DFT results

[DFT-PBEsol] LiTiZn2 (Fm-3m, No. 225), (2 2 1) surface: E_surf = 1.61 J/m2
[DFT (r2SCAN)] Ca2V2O7 (P41212), (201) surface: E_surf = 0.74 J/m2
[DFT (r2SCAN)] YB2C2 (P4/mbm), (112) surface: E_surf = 1.88 J/m2
[DFT (r2SCAN)] PbIn8O8 (Fm-3m), (331) surface: E_surf = 0.42 J/m2
[DFT (r2SCAN)] AlSi4C4N (R3m), (11-20) surface: E_surf = 3.02 J/m2
[DFT (r2SCAN)] B2 FeCo (Pm-3m), (110) surface: E_surf = 2.67 J/m2
[DFT (r2SCAN)] FeAlN2 (P-4m2), (118) surface: E_surf = 2.12 J/m2
[r²SCAN+rVV10] Al2BiSb (I-42d, No. 122), (1 1 0) surface: E_surf = 0.67 J/m2
[r²SCAN+rVV10] Hf3Te4 (P63/m, No. 176), (10-10) surface: E_surf = 0.72 J/m2
[r²SCAN+rVV10] InAl2Sb3 (P3m1, No. 156), (11-20) surface: E_surf = 0.66 J/m2
[r²SCAN+rVV10] NaSiAsS (Amm2, No. 38), (1 1 1) surface (remark: perhaps lowered by a distortion): E_surf = 0.16 J/m2
[r²SCAN+rVV10] Sr5P3H (P63/mcm), (0001) surface: E_surf = 0.73 J/m2
[DFT (r2SCAN)] TiTa2O4N2 (P42/mnm, No. 136), (1 1 0) surface: E_surf = 0.78 J/m2
[DFT (r2SCAN)] CuBe2AlS4 (I-4), (121) surface: E_surf = 0.94 J/m2
[DFT (r2SCAN)] Si5C2N4 (Cm, No. 8), (1 1 -1) surface (remark: may be polar): E_surf = 3.18 J/m2
[DFT (r2SCAN)] Rb3As4OCl6F7 (P1, No. 1), (0 1 0) surface: E_surf = 0.09 J/m2
[DFT (r2SCAN)] Be2Mn2Al3Rh5Se16 (P2, No. 3), (0 1 0) surface (remark: may be polar): E_surf = 0.70 J/m2
[DFT (r2SCAN)] Mo2Ga2C (P63/mmc), (10-10) surface: E_surf = 1.59 J/m2
[DFT (r2SCAN)] MgAlB4 (P6/mmm, No. 191), (10-12) surface: E_surf = 2.16 J/m2
[DFT (r2SCAN)] Mg3Sb2Se6 (C2/m), (130) surface: E_surf = 0.24 J/m2
[r²SCAN+rVV10] SrCd2As2 (P-3m1, No. 164), (01-12) surface: E_surf = 0.77 J/m2
[DFT (r2SCAN)] KCu2SiS2F3 (P-4, No. 81), (1 0 0) surface: E_surf = 0.63 J/m2
[DFT (r2SCAN)] KBaSb (F-43m, No. 216), (1 1 0) surface: E_surf = 0.37 J/m2
[DFT (r2SCAN)] Hf2TiNbN4 (R-3m), (01-18) surface: E_surf = 1.47 J/m2